Relaxed structures from a DFT study of In on Si's site at the Si core of the basal 90° Shockley partial in SiC (P63mc)

They can include metastable forms and reference structures, such as a clean host or a free molecule. Learned potentials proposed many of the starting structures, and made any amorphous part.

The defect in the dipole's cell (C448InSi447, net moment 1 μB), relaxed in r2SCAN:
896
Lattice="19.5304 -20.1947 -1.4829 17.7455 20.1947 1.5496 0 0 12.3107" pbc="T T T"
C 7.013 -2.978 -0.084
Si 5.335 -2.253 -0.104
C 19.108 -17.969 -0.034
Si 20.905 -17.345 -0.035
C 20.986 -15.451 -0.011
C 15.699 -15.408 -0.013
Si 17.471 -14.793 -0.007
Si 22.778 -14.828 -0.004
C 17.502 -12.902 0.014
C 22.814 -12.924 0.022
Si 15.739 -12.27 0.015
Si 21.042 -12.288 0.021
Si 26.389 -12.316 0.046
C 10.428 -10.41 0.024
C 15.735 -10.392 0.033
C 21.049 -10.393 0.04
Si 13.962 -9.774 0.033
Si 19.27 -9.76 0.041
Si 24.615 -9.754 0.049
C 8.647 -7.949 0.005
Si 10.419 -7.354 0.038
C 31.819 -5.333 0.018
Si 6.935 -4.851 -0.033
Si 28.15 -4.592 0.011
C 33.777 -2.811 -0.027
Si 32.008 -2.166 -0.016
C 26.397 -10.4 0.052
C 13.939 -7.897 0.051
C 19.245 -7.864 0.06
C 24.606 -7.841 0.064
C 29.971 -7.827 0.053
Si 15.694 -7.257 0.06
Si 21.017 -7.234 0.065
Si 26.389 -7.189 0.066
C 10.411 -5.506 0.062
C 15.641 -5.374 0.085
C 20.96 -5.342 0.086
C 26.361 -5.281 0.077
Si 12.137 -4.817 0.085
Si 17.388 -4.728 0.09
Si 22.73 -4.699 0.093
C 12.083 -2.932 0.133
C 17.274 -2.835 0.114
C 22.612 -2.803 0.121
Si 15.479 -2.218 0.124
Si 20.789 -2.192 0.117
Si 26.219 -2.124 0.091
C 20.581 -0.306 0.135
Si 18.772 0.322 0.127
Si 10.32 -2.406 0.157
C 15.255 -0.333 0.152
Si 13.428 0.279 0.198
Si 24.067 0.376 0.18
C 25.93 -0.228 0.279
C 9.898 -0.573 0.452
C 8.31 -0.558 1.101
C 29.694 0.018 1.315
C 4.44 -2.875 1.447
Si 7.891 -2.39 1.442
C 2.934 -0.318 1.411
Si 4.761 0.293 1.365
Si 31.469 0.434 1.437
C 4.94 2.183 1.429
Si 6.779 2.767 1.438
Si 18.252 -17.33 1.509
C 23.658 -15.472 1.531
C 18.332 -15.438 1.528
Si 14.839 -14.767 1.53
Si 20.114 -14.811 1.533
Si 7.765 -7.348 1.538
C 7.779 -5.493 1.521
C 31.226 -2.825 1.532
Si 2.717 -2.214 1.45
Si 34.683 -2.189 1.527
In 29.18 -2.075 1.541
C 34.887 -0.29 1.49
Si 36.689 0.333 1.5
C 31.614 2.317 1.504
Si 33.38 2.904 1.516
Si 28.167 3.043 1.542
C 6.821 4.675 1.494
C 28.178 4.885 1.544
Si 29.95 5.464 1.544
Si 10.428 10.438 1.545
C 15.801 12.309 1.53
C 21.1 12.283 1.534
Si 17.584 12.932 1.527
Si 22.871 12.888 1.535
Si 12.243 12.969 1.524
C 17.647 14.824 1.505
C 22.909 14.764 1.511
Si 14.104 15.486 1.499
Si 19.437 15.452 1.5
C 19.561 17.349 1.468
Si 17.818 17.995 1.468
C 14.858 -12.886 1.551
C 20.152 -12.913 1.555
C 25.488 -12.948 1.577
Si 13.093 -12.265 1.553
Si 18.385 -12.28 1.557
Si 23.712 -12.299 1.567
C 13.087 -10.4 1.568
C 18.387 -10.393 1.576
C 23.721 -10.395 1.583
Si 11.312 -9.802 1.566
Si 16.612 -9.762 1.577
Si 21.939 -9.758 1.583
Si 27.291 -9.749 1.594
C 11.3 -7.941 1.577
C 16.585 -7.873 1.596
C 21.921 -7.855 1.601
C 27.293 -7.823 1.602
Si 13.052 -7.295 1.593
Si 18.348 -7.243 1.602
Si 23.7 -7.217 1.606
Si 29.078 -7.158 1.592
C 13.017 -5.422 1.619
C 18.29 -5.355 1.624
C 23.654 -5.317 1.626
C 29.087 -5.216 1.581
Si 9.541 -4.915 1.602
Si 14.75 -4.751 1.629
Si 20.048 -4.716 1.63
Si 25.438 -4.66 1.629
Si 30.959 -4.663 1.564
C 10.511 2.085 1.648
C 15.94 2.202 1.649
C 21.256 2.227 1.641
C 26.441 2.383 1.64
Si 12.305 2.769 1.647
Si 17.703 2.837 1.638
Si 22.992 2.876 1.644
C 12.238 4.671 1.604
C 17.617 4.725 1.61
C 22.925 4.759 1.607
Si 8.627 5.286 1.561
Si 14.021 5.331 1.603
Si 19.38 5.365 1.605
Si 24.666 5.431 1.595
C 8.636 7.217 1.555
C 13.992 7.238 1.578
C 19.341 7.257 1.582
C 24.645 7.301 1.576
C 29.954 7.33 1.56
Si 12.204 7.864 1.57
Si 17.559 7.879 1.578
Si 22.869 7.895 1.578
Si 28.18 7.929 1.564
C 12.206 9.776 1.551
C 17.551 9.77 1.557
C 22.857 9.766 1.562
Si 15.776 10.407 1.551
Si 21.088 10.397 1.555
Si 26.396 10.384 1.565
C 9.558 -3.086 1.667
C 14.65 -2.858 1.661
C 19.929 -2.823 1.652
C 25.347 -2.753 1.661
Si 12.867 -2.259 1.681
Si 18.122 -2.203 1.654
Si 23.492 -2.171 1.662
C 17.922 -0.317 1.667
C 23.248 -0.284 1.706
Si 16.107 0.309 1.681
Si 21.43 0.337 1.672
C 12.578 -0.377 1.764
Si 10.706 0.186 1.892
Si 26.657 0.533 1.9
Si 7.493 0.207 2.748
Si 28.866 0.595 2.824
C 5.622 -0.36 2.875
C 19.108 -17.968 3.045
Si 20.905 -17.345 3.044
Si 6.934 -4.851 3.045
C 7.013 -2.978 2.994
Si 5.335 -2.253 2.974
C 32.258 -0.259 2.986
Si 2.076 0.321 2.959
Si 34.05 0.351 3.029
C 7.687 2.105 2.967
C 2.244 2.213 2.982
Si 4.058 2.826 2.976
Si 5.931 5.331 3.034
C 14.978 14.842 3.046
C 20.291 14.807 3.044
Si 22.071 15.423 3.041
Si 16.78 15.466 3.041
C 16.909 17.363 3.015
C 20.986 -15.452 3.068
C 15.691 -15.421 3.064
Si 17.465 -14.8 3.07
Si 22.778 -14.828 3.074
C 17.499 -12.906 3.091
C 22.814 -12.924 3.101
Si 15.738 -12.272 3.093
Si 21.042 -12.288 3.099
Si 26.389 -12.316 3.123
C 10.428 -10.41 3.102
C 15.735 -10.393 3.112
C 21.049 -10.393 3.118
C 26.397 -10.4 3.129
Si 13.962 -9.775 3.111
Si 19.27 -9.76 3.119
Si 24.615 -9.755 3.127
C 8.647 -7.949 3.083
C 13.939 -7.897 3.129
C 19.245 -7.864 3.138
C 24.605 -7.842 3.142
C 29.972 -7.828 3.13
Si 10.419 -7.354 3.115
Si 15.694 -7.257 3.138
Si 21.017 -7.234 3.144
Si 26.388 -7.19 3.144
C 10.411 -5.506 3.139
C 31.821 -5.333 3.115
Si 28.145 -4.594 3.15
C 33.783 -2.811 3.094
Si 32.017 -2.163 3.057
C 34.215 2.245 3.051
C 29.011 2.434 3.063
Si 9.546 2.693 3.139
Si 30.777 2.962 3.053
C 9.529 4.625 3.118
C 14.937 4.709 3.148
C 20.278 4.736 3.148
C 25.548 4.832 3.134
C 30.816 4.832 3.076
Si 11.321 5.296 3.133
Si 16.71 5.353 3.143
Si 22.032 5.381 3.142
Si 27.3 5.477 3.095
C 11.311 7.219 3.11
C 16.672 7.251 3.12
C 21.997 7.267 3.12
C 27.294 7.335 3.101
Si 9.53 7.864 3.095
Si 14.885 7.872 3.114
Si 20.22 7.883 3.117
Si 25.519 7.917 3.112
C 9.536 9.785 3.084
C 14.883 9.77 3.093
C 20.208 9.767 3.098
C 25.51 9.776 3.105
Si 13.105 10.415 3.087
Si 18.438 10.404 3.092
Si 23.736 10.388 3.098
C 13.127 12.325 3.07
C 18.458 12.299 3.07
C 23.739 12.26 3.079
Si 14.918 12.945 3.066
Si 20.234 12.919 3.068
C 15.641 -5.374 3.163
C 20.96 -5.342 3.164
C 26.358 -5.284 3.162
Si 12.137 -4.817 3.162
Si 17.388 -4.727 3.168
Si 22.73 -4.698 3.171
C 12.083 -2.932 3.21
C 17.274 -2.835 3.191
C 22.614 -2.802 3.197
Si 10.32 -2.406 3.234
Si 15.479 -2.218 3.201
Si 20.791 -2.191 3.192
Si 26.199 -2.11 3.244
C 15.256 -0.333 3.229
C 20.585 -0.305 3.207
Si 18.774 0.322 3.201
C 13.247 2.171 3.199
C 18.608 2.214 3.18
C 23.871 2.257 3.187
Si 15.021 2.818 3.183
Si 20.359 2.85 3.176
Si 25.574 2.969 3.175
C 28.016 -2.693 3.282
Si 13.428 0.279 3.275
Si 24.057 0.364 3.271
C 25.846 -0.231 3.377
C 9.898 -0.573 3.53
C 8.311 -0.558 4.178
C 29.621 -0.2 4.385
Si 4.761 0.293 4.443
C 4.44 -2.875 4.526
Si 7.891 -2.39 4.519
Si 2.717 -2.214 4.529
C 2.933 -0.318 4.49
Si 31.416 0.38 4.505
C 4.94 2.183 4.507
Si 6.779 2.767 4.516
C 19.561 17.349 4.547
C 18.011 19.892 4.523
Si 18.247 -17.333 4.585
C 23.658 -15.473 4.609
C 18.329 -15.441 4.606
Si 14.835 -14.773 4.606
Si 20.111 -14.813 4.61
C 14.857 -12.891 4.628
C 20.15 -12.914 4.633
Si 13.092 -12.266 4.63
Si 18.383 -12.282 4.634
Si 23.712 -12.298 4.646
C 13.087 -10.401 4.646
Si 11.313 -9.801 4.643
Si 7.766 -7.348 4.615
C 7.779 -5.493 4.598
Si 30.921 -4.667 4.639
C 30.992 -2.763 4.603
Si 34.692 -2.187 4.613
Si 29.173 -2.072 4.61
C 34.891 -0.289 4.574
Si 36.69 0.334 4.582
C 31.59 2.276 4.579
Si 33.365 2.883 4.591
Si 28.167 3.039 4.613
C 6.821 4.675 4.572
C 28.177 4.884 4.625
Si 8.627 5.286 4.639
Si 29.949 5.461 4.62
C 8.636 7.217 4.633
C 29.954 7.328 4.638
Si 12.204 7.864 4.647
Si 28.179 7.928 4.642
C 12.206 9.776 4.629
C 17.551 9.77 4.634
C 22.856 9.767 4.639
Si 10.428 10.438 4.621
Si 15.776 10.407 4.628
Si 21.088 10.397 4.633
Si 26.396 10.384 4.643
C 15.801 12.309 4.608
C 21.1 12.283 4.611
Si 17.584 12.932 4.605
Si 22.87 12.888 4.612
Si 12.243 12.969 4.61
C 17.647 14.824 4.584
C 22.909 14.764 4.588
Si 14.105 15.486 4.587
Si 19.437 15.452 4.578
Si 17.818 17.995 4.55
C 25.488 -12.948 4.655
C 18.386 -10.394 4.653
C 23.722 -10.394 4.662
Si 16.612 -9.763 4.654
Si 21.939 -9.758 4.661
Si 27.29 -9.751 4.672
C 11.3 -7.941 4.654
C 16.585 -7.874 4.674
C 21.921 -7.855 4.68
C 27.292 -7.826 4.68
Si 13.052 -7.295 4.67
Si 18.348 -7.243 4.68
Si 23.7 -7.216 4.684
Si 29.08 -7.179 4.672
C 13.017 -5.422 4.697
C 18.289 -5.355 4.702
C 23.65 -5.318 4.706
C 29.091 -5.257 4.667
Si 9.541 -4.915 4.679
Si 14.749 -4.75 4.706
Si 20.048 -4.716 4.707
Si 25.429 -4.655 4.711
C 9.558 -3.086 4.744
C 14.649 -2.858 4.738
C 19.929 -2.821 4.729
Si 18.122 -2.202 4.73
C 17.923 -0.316 4.743
C 10.512 2.085 4.726
C 15.94 2.202 4.726
C 21.25 2.228 4.72
C 26.435 2.39 4.714
Si 12.305 2.769 4.725
Si 17.702 2.837 4.715
Si 22.987 2.876 4.718
C 12.238 4.671 4.681
C 17.617 4.725 4.687
C 22.922 4.76 4.685
Si 14.021 5.331 4.68
Si 19.38 5.364 4.682
Si 24.663 5.433 4.671
C 13.993 7.238 4.656
C 19.341 7.257 4.659
C 24.643 7.303 4.654
Si 17.559 7.879 4.655
Si 22.868 7.896 4.655
C 25.303 -2.755 4.764
Si 12.867 -2.259 4.758
Si 23.468 -2.166 4.752
C 12.578 -0.377 4.841
C 23.215 -0.282 4.791
Si 16.108 0.309 4.758
Si 21.419 0.337 4.754
Si 10.706 0.186 4.969
Si 26.626 0.54 4.955
Si 7.494 0.207 5.825
Si 28.834 0.549 5.884
C 5.623 -0.36 5.953
Si 2.076 0.321 6.039
C 7.687 2.105 6.045
C 19.103 -17.97 6.123
Si 20.903 -17.346 6.121
C 20.984 -15.452 6.145
C 15.689 -15.423 6.142
Si 17.464 -14.801 6.147
Si 6.935 -4.851 6.122
C 7.014 -2.978 6.071
C 33.738 -2.812 6.149
Si 5.336 -2.253 6.052
Si 31.963 -2.157 6.13
C 32.239 -0.265 6.061
Si 34.037 0.348 6.103
C 2.243 2.213 6.061
C 34.207 2.24 6.129
C 29.01 2.399 6.122
Si 4.058 2.825 6.054
Si 30.77 2.946 6.123
Si 5.931 5.331 6.112
C 18.458 12.299 6.148
Si 14.921 12.942 6.145
Si 20.234 12.919 6.146
C 14.982 14.837 6.127
C 20.291 14.807 6.122
Si 22.071 15.423 6.119
Si 16.783 15.464 6.121
C 16.914 17.362 6.101
Si 22.777 -14.829 6.152
C 17.498 -12.907 6.169
C 22.813 -12.924 6.178
Si 15.737 -12.274 6.17
Si 21.041 -12.288 6.176
Si 26.388 -12.317 6.201
C 10.428 -10.41 6.179
C 15.734 -10.395 6.189
C 21.049 -10.393 6.196
C 26.397 -10.401 6.208
Si 13.962 -9.775 6.189
Si 19.27 -9.761 6.196
Si 24.617 -9.751 6.204
C 8.647 -7.949 6.16
C 13.939 -7.897 6.207
C 19.245 -7.865 6.216
C 24.611 -7.834 6.22
C 29.974 -7.835 6.21
Si 10.419 -7.354 6.193
Si 15.693 -7.257 6.216
Si 21.017 -7.234 6.221
Si 26.397 -7.182 6.221
C 10.411 -5.505 6.217
C 15.64 -5.374 6.24
C 20.958 -5.342 6.243
C 26.377 -5.26 6.236
C 31.813 -5.32 6.184
Si 12.137 -4.817 6.24
Si 17.388 -4.727 6.245
Si 22.726 -4.698 6.25
Si 28.178 -4.582 6.198
C 28.165 -2.604 6.192
Si 9.546 2.692 6.216
Si 25.568 2.974 6.244
C 9.529 4.625 6.196
C 14.937 4.709 6.225
C 20.277 4.737 6.226
C 25.545 4.835 6.211
C 30.813 4.82 6.151
Si 11.321 5.296 6.21
Si 16.711 5.353 6.221
Si 22.03 5.382 6.22
Si 27.299 5.477 6.17
C 11.311 7.218 6.188
C 16.673 7.25 6.197
C 21.996 7.267 6.198
C 27.293 7.335 6.179
Si 9.531 7.864 6.172
Si 14.885 7.871 6.192
Si 20.219 7.884 6.195
Si 25.518 7.917 6.189
C 9.536 9.785 6.161
C 14.884 9.77 6.171
C 20.208 9.767 6.175
C 25.51 9.776 6.183
Si 13.105 10.413 6.166
Si 18.438 10.403 6.169
Si 23.736 10.388 6.175
C 13.129 12.321 6.151
C 23.739 12.26 6.156
C 12.083 -2.932 6.288
C 17.273 -2.834 6.268
C 22.6 -2.803 6.282
Si 10.32 -2.406 6.312
Si 15.479 -2.218 6.279
Si 20.782 -2.19 6.274
Si 26.215 -2.087 6.287
C 15.256 -0.333 6.306
C 20.574 -0.305 6.29
Si 18.769 0.322 6.282
Si 24.043 0.367 6.341
C 13.247 2.171 6.276
C 18.606 2.215 6.259
C 23.867 2.259 6.263
Si 15.021 2.818 6.26
Si 20.357 2.851 6.254
C 25.834 -0.224 6.445
Si 13.428 0.279 6.353
C 9.898 -0.573 6.608
C 8.311 -0.558 7.256
C 29.621 -0.196 7.463
Si 4.762 0.293 7.52
C 4.443 -2.876 7.603
Si 7.891 -2.39 7.597
Si 2.72 -2.214 7.606
C 2.936 -0.318 7.567
Si 31.408 0.385 7.581
C 4.941 2.183 7.584
Si 6.78 2.767 7.593
C 6.821 4.675 7.649
C 19.562 17.349 7.628
Si 17.819 17.995 7.63
C 18.01 19.892 7.604
Si 18.245 -17.333 7.663
C 23.658 -15.473 7.686
C 18.328 -15.441 7.683
Si 14.834 -14.773 7.684
Si 20.111 -14.813 7.687
C 14.856 -12.891 7.706
C 20.15 -12.914 7.711
C 25.488 -12.948 7.732
Si 13.092 -12.266 7.706
Si 18.383 -12.283 7.711
Si 23.712 -12.297 7.722
C 13.087 -10.401 7.723
C 18.386 -10.394 7.731
C 23.723 -10.392 7.739
Si 11.312 -9.802 7.721
Si 16.612 -9.763 7.731
Si 21.94 -9.757 7.738
Si 27.29 -9.751 7.75
C 11.3 -7.941 7.732
Si 7.766 -7.348 7.693
Si 13.052 -7.295 7.748
Si 29.08 -7.178 7.746
C 7.779 -5.493 7.676
C 29.091 -5.246 7.734
Si 30.923 -4.665 7.719
C 30.996 -2.762 7.688
Si 34.666 -2.188 7.683
Si 29.202 -2.059 7.663
C 34.872 -0.291 7.652
Si 36.682 0.333 7.659
C 31.587 2.275 7.656
Si 33.362 2.883 7.668
Si 28.167 3.029 7.674
C 28.178 4.876 7.695
Si 8.628 5.286 7.716
Si 24.662 5.434 7.747
Si 29.949 5.457 7.694
C 8.636 7.217 7.71
C 13.993 7.237 7.734
C 19.341 7.257 7.737
C 24.642 7.303 7.732
C 29.953 7.325 7.715
Si 12.204 7.862 7.725
Si 17.559 7.879 7.733
Si 22.868 7.896 7.733
Si 28.18 7.929 7.717
C 12.207 9.773 7.707
C 17.551 9.769 7.712
C 22.856 9.767 7.717
Si 10.43 10.433 7.7
Si 15.777 10.406 7.707
Si 21.088 10.397 7.711
Si 26.396 10.384 7.72
C 15.802 12.307 7.687
C 21.1 12.283 7.689
Si 17.585 12.931 7.684
Si 22.871 12.888 7.69
Si 12.242 12.971 7.685
C 17.648 14.823 7.663
C 22.91 14.764 7.666
Si 14.1 15.483 7.659
Si 19.438 15.452 7.657
C 16.584 -7.874 7.751
C 21.923 -7.853 7.757
C 27.294 -7.823 7.757
Si 18.347 -7.243 7.757
Si 23.702 -7.213 7.761
C 13.017 -5.422 7.775
C 18.288 -5.356 7.78
C 23.657 -5.313 7.781
Si 9.541 -4.915 7.757
Si 14.749 -4.75 7.784
Si 20.045 -4.716 7.785
Si 25.438 -4.652 7.784
C 9.558 -3.086 7.822
C 14.65 -2.858 7.816
C 19.921 -2.822 7.808
C 25.336 -2.75 7.82
Si 12.867 -2.259 7.836
Si 18.118 -2.202 7.809
Si 23.474 -2.165 7.819
C 17.92 -0.316 7.823
Si 16.106 0.309 7.837
Si 21.414 0.337 7.832
C 10.512 2.085 7.804
C 15.939 2.202 7.805
C 21.249 2.228 7.798
C 26.43 2.394 7.783
Si 12.305 2.769 7.802
Si 17.702 2.837 7.794
Si 22.985 2.878 7.793
C 12.238 4.671 7.759
C 17.616 4.725 7.765
C 22.921 4.761 7.763
Si 14.022 5.331 7.758
Si 19.38 5.365 7.761
C 12.578 -0.377 7.919
C 23.214 -0.282 7.867
Si 10.706 0.186 8.047
Si 26.616 0.547 8.007
Si 7.494 0.208 8.903
Si 28.818 0.558 8.941
C 5.623 -0.36 9.03
C 7.014 -2.979 9.149
Si 5.336 -2.253 9.129
C 32.209 -0.264 9.149
Si 2.077 0.321 9.114
C 7.687 2.105 9.123
C 2.243 2.212 9.137
Si 4.058 2.825 9.131
C 19.107 -17.969 9.198
Si 20.905 -17.346 9.197
C 20.985 -15.452 9.222
C 15.688 -15.421 9.22
Si 17.464 -14.8 9.225
Si 22.778 -14.828 9.229
C 17.498 -12.906 9.247
Si 15.737 -12.272 9.247
C 8.647 -7.949 9.238
Si 6.935 -4.851 9.2
C 33.732 -2.809 9.229
C 28.164 -2.608 9.205
Si 31.954 -2.159 9.221
Si 34.029 0.35 9.187
C 34.202 2.241 9.207
C 29.008 2.401 9.192
Si 30.768 2.949 9.197
C 30.812 4.821 9.228
Si 5.931 5.331 9.189
Si 27.299 5.479 9.241
C 9.536 9.783 9.239
C 14.883 9.77 9.249
Si 13.105 10.414 9.243
Si 18.438 10.403 9.247
C 13.128 12.326 9.226
C 18.459 12.298 9.225
C 23.739 12.26 9.234
Si 14.92 12.943 9.222
Si 20.235 12.918 9.223
C 14.977 14.84 9.202
C 20.292 14.806 9.2
Si 22.072 15.423 9.196
Si 16.779 15.465 9.197
C 16.896 17.364 9.171
C 22.814 -12.924 9.255
Si 21.041 -12.288 9.253
Si 26.388 -12.317 9.279
C 10.428 -10.411 9.257
C 15.735 -10.394 9.266
C 21.049 -10.393 9.272
C 26.397 -10.4 9.284
Si 13.962 -9.775 9.266
Si 19.27 -9.76 9.273
Si 24.617 -9.751 9.282
C 13.938 -7.897 9.284
C 19.245 -7.864 9.293
C 24.611 -7.834 9.297
C 29.974 -7.834 9.284
Si 10.419 -7.353 9.271
Si 15.693 -7.257 9.293
Si 21.017 -7.234 9.298
Si 26.396 -7.182 9.3
C 10.411 -5.505 9.295
C 15.64 -5.374 9.318
C 20.959 -5.342 9.319
C 26.376 -5.26 9.312
C 31.812 -5.318 9.262
Si 12.137 -4.817 9.318
Si 17.387 -4.727 9.323
Si 22.727 -4.698 9.325
Si 28.178 -4.585 9.266
C 17.272 -2.835 9.347
C 22.6 -2.802 9.35
Si 20.782 -2.191 9.347
C 18.607 2.215 9.337
C 23.869 2.261 9.34
Si 9.546 2.692 9.294
Si 15.02 2.818 9.338
Si 20.358 2.851 9.333
Si 25.569 2.976 9.313
C 9.529 4.625 9.274
C 14.937 4.709 9.303
C 20.277 4.737 9.305
C 25.547 4.834 9.288
Si 11.321 5.295 9.288
Si 16.71 5.353 9.299
Si 22.031 5.382 9.298
C 11.311 7.217 9.266
C 16.672 7.251 9.275
C 21.997 7.267 9.276
C 27.293 7.335 9.253
Si 9.53 7.863 9.25
Si 14.885 7.871 9.27
Si 20.22 7.883 9.273
Si 25.518 7.917 9.266
C 20.208 9.766 9.253
C 25.51 9.776 9.261
Si 23.736 10.388 9.253
C 12.083 -2.932 9.365
Si 10.32 -2.406 9.389
Si 15.478 -2.218 9.357
Si 26.216 -2.099 9.356
C 15.255 -0.333 9.385
C 20.577 -0.304 9.37
Si 13.428 0.279 9.431
Si 18.769 0.322 9.361
Si 24.035 0.371 9.413
C 13.247 2.171 9.354
C 25.84 -0.225 9.508
C 9.898 -0.573 9.685
C 8.311 -0.558 10.334
C 2.935 -0.318 10.644
C 29.522 -0.192 10.559
Si 4.762 0.293 10.597
Si 18.251 -17.331 10.74
C 4.441 -2.875 10.68
Si 7.891 -2.39 10.675
Si 2.717 -2.214 10.682
Si 29.149 -2.088 10.731
C 34.887 -0.29 10.72
Si 36.689 0.334 10.732
Si 31.406 0.398 10.679
C 4.94 2.183 10.662
C 31.578 2.283 10.738
Si 6.78 2.767 10.671
Si 33.363 2.886 10.749
Si 28.17 3.046 10.74
C 6.821 4.675 10.727
C 17.648 14.823 10.737
C 22.91 14.764 10.744
Si 14.098 15.484 10.737
Si 19.438 15.451 10.733
C 19.562 17.349 10.7
Si 17.819 17.994 10.701
C 18.011 19.892 10.676
C 23.658 -15.472 10.764
C 18.331 -15.439 10.76
Si 14.839 -14.766 10.763
Si 20.113 -14.812 10.765
C 14.857 -12.886 10.783
C 20.151 -12.913 10.788
C 25.488 -12.948 10.81
Si 13.092 -12.265 10.785
Si 18.384 -12.28 10.789
Si 23.712 -12.298 10.8
C 13.087 -10.4 10.801
C 18.387 -10.393 10.808
C 23.722 -10.394 10.816
Si 11.312 -9.802 10.799
Si 16.612 -9.762 10.809
Si 21.939 -9.758 10.816
Si 27.29 -9.751 10.827
C 11.3 -7.942 10.81
C 16.584 -7.874 10.829
C 21.921 -7.855 10.834
C 27.292 -7.825 10.834
Si 7.766 -7.348 10.771
Si 13.052 -7.295 10.825
Si 18.348 -7.243 10.835
Si 23.7 -7.216 10.839
Si 29.08 -7.179 10.821
C 7.779 -5.493 10.754
C 29.091 -5.256 10.803
Si 9.541 -4.915 10.835
Si 30.918 -4.665 10.801
C 30.98 -2.753 10.775
Si 34.688 -2.188 10.752
C 12.238 4.671 10.837
C 17.616 4.725 10.843
C 22.924 4.761 10.841
C 28.175 4.885 10.767
Si 8.628 5.286 10.794
Si 14.021 5.331 10.836
Si 19.38 5.365 10.839
Si 24.665 5.433 10.827
Si 29.949 5.462 10.77
C 8.636 7.217 10.788
C 13.993 7.237 10.811
C 19.341 7.257 10.815
C 24.644 7.301 10.81
C 29.953 7.328 10.792
Si 12.204 7.862 10.802
Si 17.559 7.879 10.811
Si 22.869 7.895 10.811
Si 28.179 7.928 10.795
C 12.207 9.773 10.783
C 17.552 9.769 10.79
C 22.857 9.766 10.795
Si 10.43 10.434 10.776
Si 15.777 10.406 10.784
Si 21.088 10.397 10.788
Si 26.396 10.384 10.798
C 15.802 12.307 10.763
C 21.1 12.283 10.767
Si 17.585 12.931 10.76
Si 22.871 12.888 10.768
Si 12.242 12.972 10.762
C 13.017 -5.422 10.852
C 18.289 -5.355 10.857
C 23.652 -5.318 10.857
Si 14.749 -4.751 10.862
Si 20.047 -4.716 10.863
Si 25.43 -4.655 10.86
C 9.558 -3.086 10.9
C 14.649 -2.858 10.894
C 19.928 -2.822 10.886
C 25.303 -2.752 10.878
Si 12.866 -2.259 10.914
Si 18.121 -2.203 10.887
Si 23.468 -2.168 10.889
C 17.921 -0.317 10.901
C 23.23 -0.281 10.948
Si 16.106 0.309 10.915
Si 21.421 0.338 10.912
C 10.511 2.085 10.881
C 15.94 2.202 10.882
C 21.254 2.229 10.876
C 26.44 2.388 10.859
Si 12.305 2.769 10.88
Si 17.702 2.837 10.872
Si 22.989 2.879 10.873
C 12.578 -0.377 10.997
Si 26.565 0.557 11.047
Si 10.706 0.186 11.125
Si 7.494 0.207 11.98
C 28.02 -2.694 12.133
C 5.622 -0.36 12.108
Si 28.939 0.63 12.106
C 32.247 -0.26 12.212
Si 2.077 0.321 12.191
C 7.687 2.105 12.2
C 2.244 2.213 12.214
Si 4.058 2.826 12.209
C 16.911 17.363 12.241
Si 34.047 0.351 12.254
C 34.211 2.244 12.283
C 28.997 2.454 12.265
Si 30.781 2.971 12.287
C 30.813 4.835 12.307
Si 5.931 5.331 12.267
Si 27.303 5.476 12.324
C 11.311 7.218 12.343
C 27.295 7.334 12.332
Si 9.53 7.864 12.328
Si 14.885 7.872 12.347
Si 25.52 7.917 12.345
C 9.536 9.785 12.317
C 14.883 9.77 12.326
C 20.208 9.767 12.331
C 25.51 9.776 12.338
Si 13.105 10.413 12.319
Si 18.438 10.403 12.325
Si 23.737 10.388 12.331
C 13.129 12.321 12.3
C 18.459 12.299 12.303
C 23.739 12.26 12.312
Si 14.92 12.942 12.297
Si 20.234 12.918 12.301
C 14.98 14.838 12.275
C 20.291 14.807 12.277
Si 22.071 15.423 12.274
Si 16.782 15.465 12.271
C 13.247 2.171 12.432
C 18.609 2.214 12.414
C 23.878 2.26 12.417
Si 9.546 2.692 12.372
Si 15.02 2.818 12.416
Si 20.36 2.851 12.41
Si 25.58 2.97 12.414
C 9.529 4.625 12.351
C 14.937 4.709 12.381
C 20.278 4.736 12.382
C 25.552 4.83 12.365
Si 11.321 5.296 12.366
Si 16.71 5.353 12.377
Si 22.032 5.382 12.376
C 16.673 7.25 12.353
C 21.997 7.267 12.353
Si 20.22 7.883 12.351
C 18.011 19.892 13.753
